Computed values

Ba5(PO4)3Cl (P63/m) by DFT-r2SCAN => compression modulus 67 GPa
BaPbSi$_3$O$_9$ (No. 188) by DFT-r2SCAN => EFG V$_{zz}$ (Ba) 15.4 ×10²¹ V/m², EFG asymmetry parameter η at the Ba site 0.00, unsigned quadrupole coupling constant (QCC) of Ba 88.0 MHz, highest pure quadrupole resonance frequency of barium 44.0 MHz, EFG V$_{zz}$ (Pb) 0.46 ×10²¹ V/m², EFG asymmetry parameter η at the Pb site 0.00
La$_3$Au$_2$Zn (No. 123) by DFT-r2SCAN => enthalpy of formation -0.67 eV per atom
VFeSi (No. 38) by DFT-r2SCAN => compression modulus 181 GPa
Nb4Mn2Si5 (Ibam) by DFT-r2SCAN => maximum spin moment within an atomic sphere 2.70 μ_B, E(best non-AM order) − E(best AM order) -363 meV per magnetic atom
Cs$_2$PbTeSe (No. 11) by r²SCAN+rVV10 => enthalpy of formation -1.02 eV per atom
Sc4Ga2O (P21/m) by DFT-r2SCAN => colour parameter L* 75, CIELAB red-green coordinate a* 3, CIELAB b* 8, CIELAB chroma 8
Rb$_2$KNiF$_6$ (No. 139) by r²SCAN+U => electron band mass 4.40 m₀